DFT results

Within r²SCAN, ScCuSe₂ (P2/m, #10) is found to have a 3d-projected electron count per Cu site in the occupied bands of 9.7, an occupied Cu 3d band centre relative to the VBM of -2.33 eV, a 3d-projected electron count per Sc site in the occupied bands of 1.7, a 4p-projected electron count per Se site in the occupied bands of 4.8 and an occupied Se 4p band centre relative to the VBM of -3.48 eV. Within r²SCAN, Zn2Sn2AsP3 (C2) is found to have an energy offset between the first and second valence bands of 0.00 eV. Within r²SCAN, Ni₅SrGe₃ (Cmcm, #63) is found to have an intraband plasma frequency of 2.88 eV, an rms band velocity at the Fermi level of 3.11 ×10⁵ m/s, an interconnect figure of merit ρλ of 19.8 ×10⁻¹⁶ Ω m², a ħω_p,min of 2.51 eV, a plasma frequency along the direction where it is highest of 3.33 eV and a ρ_0λ along the best axis of 15.6 ×10⁻¹⁶ Ω m². Within HSE06, In₅NaBr₆ (C2/m, #12) is found to have a computed energy band gap of 1.52 eV. LaNiGa3 (I-4m2) was studied in r²SCAN, where its ⟨V_Bader⟩(La) equals 22.1 Å^3, its ⟨V_Bader⟩(Ni) equals 16.6 Å^3 and its ⟨V_Bader⟩(Ga) equals 18.1 Å^3. BiAu₂Pd (P4/mmm, #123) was studied in r²SCAN, where its nearest-neighbour Au–Au distance equals 2.68 Å and its nearest-neighbour Pd–Bi distance equals 2.85 Å. Within r²SCAN, V₂CsOS₂ (P4/mmm, #123) is found to have an imaginary part of the dielectric constant due to interband transitions at 3 eV of 3.8 and an imaginary part of the dielectric constant due to interband transitions at 5 eV of 6.2. Within r2SCAN+rVV10, TlPSeS2 (Immm) is found to have a 3p-projected electron count per S site in the occupied bands of 4.5 and an occupied S 3p band centre relative to the VBM of -2.12 eV. Within r2SCAN+rVV10, Cd(XeF2)(BF4)2 (P21/c) is found to have a bulk modulus K of 26 GPa. RuMnCa₂O₆ (C2/m, #12) was studied in r2SCAN+U, where its nearest-neighbour Mn–O distance equals 1.92 Å, its nearest-neighbour Ru–O distance equals 1.93 Å and its nearest-neighbour Ca–O distance equals 2.27 Å. Within HSE06, CuLaO₂ (P6₃/mmc, #194) is found to have a computed smallest direct band-gap energy E_g,dir of 3.93 eV and a computed E_g^SOC of 3.76 eV. The 57Fe Mössbauer resonance in C₂₈H₂₈Cl₆Fe₂N₄O₂S₂ (P-1, #2) was studied in r2SCAN+rVV10, where its isomer shift (IS) at the Fe site relative to α-Fe equals 0.39 mm/s, its Mössbauer quadrupole splitting of iron equals 1.80 mm/s, its V_zz at the Fe nucleus equals 10.7 ×10²¹ V/m² and its EFG asymmetry (Fe) equals 0.23. Within r²SCAN, AgPt₄La₂Ge₃ (P-4m2, #115) is found to have an intraband plasma frequency of 4.19 eV, an rms band velocity at the Fermi level of 5.66 ×10⁵ m/s, an interconnect figure of merit ρλ of 16.6 ×10⁻¹⁶ Ω m², a ħω_p,min of 3.04 eV, a plasma frequency along the direction where it is highest of 4.66 eV and a ρ_0λ along the best axis of 13.3 ×10⁻¹⁶ Ω m². Sn₂Ga₄NiLa₂ (I4/mmm, #139) was studied in r²SCAN, where its imaginary part of the dielectric constant due to interband transitions at 3 eV equals 15 and its imaginary part of the dielectric constant due to interband transitions at 5 eV equals 9.1. Within r2SCAN+U+rVV10, RbAg2MnBr6 (P1) is found to have an Ag 4d partial density of states at the Fermi level per eV per Ag atom of 0.44, a Mn 3d partial density of states at the Fermi level per eV per Mn atom of 0.047 and a Br 4p partial density of states at the Fermi level per eV per Br atom of 0.34. Within GW (G0W0@HSE06), V₅S₈ (C2/m, #12) is found to have a computed energy band gap of 0.95 eV. GaInPt₂ (Pmmn, #59) was studied in r²SCAN, where its DOS at the Fermi level equals 0.27 per eV per atom. Within r²SCAN, AuSb₂O₆ (P4₂/mnm, #136) is found to have a DOS at the Fermi level of 0.16 per eV per atom. Within r²SCAN, Bi₂Pd₉Y (P4/mmm, #123) is found to have an imaginary part of the dielectric constant due to interband transitions at 0.5 eV of 44, an imaginary part of the dielectric constant due to interband transitions at 0.75 eV of 57, an imaginary part of the dielectric constant due to interband transitions at 1 eV of 41, an imaginary part of the dielectric constant due to interband transitions at 1.25 eV of 33, an imaginary part of the dielectric constant due to interband transitions at 1.5 eV of 28 and an imaginary part of the dielectric constant due to interband transitions at 2 eV of 30. ZnCuBa₄ (P4/mmm, #123) was studied in r2SCAN+rVV10, where its imaginary part of the dielectric constant due to interband transitions at 3 eV equals 5.8 and its imaginary part of the dielectric constant due to interband transitions at 5 eV equals 3.3. Hf3ZrO8 (I-42m) was studied in r²SCAN, where its average QTAIM charge of Hf equals 2.74 e, its average QTAIM charge of Zr equals 2.70 e and its average QTAIM charge of O equals -1.37 e. Within r2SCAN+rVV10, PuAc₂Na₃Se₆ (C2/m, #12) is found to have a μ_0M_s of 0.17 T. C₄H₁₄Br₄N₂Sn (P2₁/c, #14) was studied in r2SCAN+rVV10, where its convex hull distance ΔE_hull equals 106 meV/atom, its cohesive energy of the solid equals 3.66 eV per atom, its density equals 2.81 g/cm3 and its ΔE_f with SOC equals -0.358 eV per atom. Within r2SCAN shifted to the HSE06 gap, Sc2Ti2O7 (C2/m) is found to have a 589 nm refractive index for polarization 27° off the c-axis of 2.00, a n_b(589 nm) of 2.03 and an index of refraction at 589 nm along a principal axis tilted 16° from a of 2.08.